With HSE06 hybrid DFT, we obtain for the silicon–carbon complex (Si_{Hf}–C_{O}) in m-hafnium oxide (3-fold Hf-coordinated O site, mean distance 2.08 Å, total magnetic moment 1 μB for q = +3 and 0 μB for q = +2) (remark: it has rearranged away from the named sites; the host also self-traps holes; such values missed their lab check) a PL band width W(0 K) for hole capture by the +2 state of 0.61 eV.

With r2SCAN meta-GGA, we obtain for the vacancy–yttrium complex (V_{O}–Y_{Al}) in α-alumina (R3̄c) (total spin moment of 0 μB in the +2 charge state and 1 μB in the +1 charge state, with a metastable structure in the +2 charge state) (remark: such values missed their lab check) a PL FWHM (0 K, electron capture, initial charge +2) of 0.72 eV and a PL band width W(0 K) for hole capture by the +1 state of 0.72 eV.